We ran DFT (r2SCAN) on substitutional O on the F site (OF) (3-fold site) in LiCaUF8 (space group I-4) (6.25% O substitution) and found that its net spin magnetic moment per cell is 1 Bohr magnetons and its maximum site-projected spin moment is 1.008 Bohr magnetons. We ran TM on neutral antisite Mn on the Zn sublattice (MnZn) in ZnMnSiO5 (space group P-1) (periodic cell with 32 atoms) (remark: not the ground state) and found that its net spin magnetic moment per cell is 17 Bohr magnetons and its maximum site-projected spin moment is 4.395 Bohr magnetons. When Mn substituting for Fe in VFeF6 (space group R-3) (1 in 4) is calculated with r2SCAN+rVV10, the net spin magnetic moment per cell is 12.98 Bohr magnetons and the maximum site-projected spin moment is 4.343 Bohr magnetons. When a neutral F interstitial in NaFeAlH6 (space group P312) (72-atom cell) is calculated with DFT (r2SCAN), the net spin magnetic moment per cell is 1 Bohr magnetons. When a neutral vacant Cl site (VCl) (2-fold site) in KGeCl3 (space group P-1) (periodic cell with 30 atoms) is calculated with DFT-LDA, the net spin magnetic moment per cell is 1 Bohr magnetons and the maximum site-projected spin moment is 0.830 Bohr magnetons. When substitutional Ir on the vanadium site (Ir_V) in tetragonal scheelite BiVO4 (1 out of 4) is calculated with AM05+U (remark: doubtful), the net spin magnetic moment per cell is 0.365 Bohr magnetons and the maximum site-projected spin moment is 0.179 Bohr magnetons. When a neutral vacant Hg site (VHg) (site 1 of 2) in Hg3Zn4S7 (space group I-4m2) (periodic cell with 28 atoms) is calculated with SOGGA (remark: doubtful), the net spin magnetic moment per cell is 0.393 Bohr magnetons and the maximum site-projected spin moment is 0.039 Bohr magnetons. We ran DFT (r2SCAN) on a neutral O interstitial defect (O_i) in NaZr2TiF11 (space group C2/m) (periodic cell with 30 atoms) and found that its net spin magnetic moment per cell is 2 Bohr magnetons and its maximum site-projected spin moment is 0.791 Bohr magnetons. When a neutral vacant Cd site (VCd) in CdSnSiO5 (space group C2/c) (periodic cell with 48 atoms) is calculated with r2SCAN+rVV10, the net spin magnetic moment per cell is 2 Bohr magnetons and the maximum site-projected spin moment is 0.815 Bohr magnetons. When a neutral Li interstitial defect (Li_i) in cubic Co3O4 (periodic cell with 28 atoms) is calculated with DFT (r2SCAN) (remark: doubtful: the cell isn't fully relaxed), the net spin magnetic moment per cell is 12.96 Bohr magnetons and the maximum site-projected spin moment is 2.837 Bohr magnetons. We ran r2SCAN+rVV10 on substitutional Al on the Mo site (AlMo) (site 4 of 4) in ordered MoSe0.75Te1.25 (space group Pm) (12.5% Al substitution) and found that its net spin magnetic moment per cell is 0.983 Bohr magnetons and its maximum site-projected spin moment is 0.481 Bohr magnetons. We ran DFT (r2SCAN) on substitutional As on the Te site (AsTe) (site 1 of 5) in Pb6SnSe2Te5 (space group I4mm) (20% As substitution) (remark: doubtful) and found that its net spin magnetic moment per cell is 0.229 Bohr magnetons and its maximum site-projected spin moment is 0.143 Bohr magnetons. We ran hybrid DFT (HSE06) on a neutral vacant Sn site (VSn) in U2Ir2Sn (space group P4/mbm) (periodic cell with 30 atoms) (remark: doubtful) and found that its net spin magnetic moment per cell is 24.77 Bohr magnetons. When a neutral V vacancy in VGeO4 (space group I-4) (30-atom cell) is calculated with DFT (r2SCAN), the net spin magnetic moment per cell is 0.000 Bohr magnetons and the maximum site-projected spin moment is 0.000 Bohr magnetons. We ran DFT (PBEsol) on Ga substituting for Al in Y2Co3AlGe4 (space group P-4m2) (1 in 4) (remark: doubtful) and found that its net spin magnetic moment per cell is 0.477 Bohr magnetons. We ran DFT (r2SCAN) on a neutral vacant Ni site (VNi) in Co2NiCuAl4 (space group P4/mmm) (periodic cell with 32 atoms) (remark: doubtful) and found that its net spin magnetic moment per cell is 6.907 Bohr magnetons.